First-principles data

Formula	Symmetry	System	Method	Result
wurtzite AlN	P63mc	interstitial O, charge -2	PBEsol	d(O–Al) for the 3 closest Al atoms 1.81 angstrom; radial force constant kr between O and each of its 3 nearest Al neighbours 9.6 eV/Å²; d(O–N) for the 3 closest N atoms 2.33 angstrom; radial force constant kr between O and each of its 3 nearest N neighbours 8.6 eV/Å²; distance from O to each of its 4th through 6th closest N neighbors 2.41 angstrom; radial spring constant between oxygen and the 4th to 6th closest nitrogen atoms 6.6 eV/Å²
B3 AlAs	-	O atom occupying an As lattice site, defect charge +1, O relaxes away from the ideal site	HSE06	O–Al distance for the 3 nearest Al atoms among the neighbors of O and of its initial site 1.93 angstrom; O–Al bond-stretching force constant k (3 closest Al among the neighbours of O and of its original site) 3.1 eV/Å²; O–Al distance (4th nearest Al among the neighbors of O and of its original site) 3.65 angstrom; k_stretch(O–Al) for the 4th closest Al to O among those adjacent to it or to its initial site -0.5 eV/Å²